Simulation summary

| Formula | System | Method | Remark | Result |
|---|---|---|---|---|
| solution-phase reaction HCl + Zn(OH)(OGa(OH)2(H2O))(H2O)2 → Ga(OH)3(H2O) + ZnCl(OH)(H2O)2 (H2O solvent) | 1 M in pure H2O, no dissociation, no explicit solvent waters | ωB97M-V/SMD//B3LYP-D4 | checked against only a few measurements | Gibbs energy of reaction at 25 °C -42.1 kJ/mol; electronic energy of reaction -19.9 kJ/mol |
| solution-phase reaction NH3 + Al(OH)2(OAl(OH)2(H2O))(H2O) → Al(OH)2(NH2)(H2O) + Al(OH)3(H2O) (H2O solvent) | 1 M in pure H2O, no dissociation, no explicit solvent waters | DLPNO-CCSD(T)/CBS//B3LYP-D4 plus ωB97M-V/SMD solvation | checked against only a few measurements | Gibbs energy of reaction at 25 °C 8.9 kJ/mol |
| the aqueous reaction SiF3(NHSiH3) + NH2OH → SiF3(ONH2) + SiH3(NH2) | undissociated molecules at 1 mol/L in pure water, no explicit solvent | PBE0-D3(BJ)/SMD//B3LYP-D4 | checked against only a few measurements | Gibbs energy of reaction at 25 °C -8.4 kJ/mol |
| solution-phase reaction H2O + Sc(OH)2(OScF2(H2O))(H2O) → ScF2(OH)(H2O) + Sc(OH)3(H2O) (H2O solvent) | 1 M in pure H2O, no dissociation, no explicit solvent waters | r²SCAN-D4/SMD//B3LYP-D4 | checked against only a few measurements | Gibbs energy of reaction at 25 °C 36.0 kJ/mol |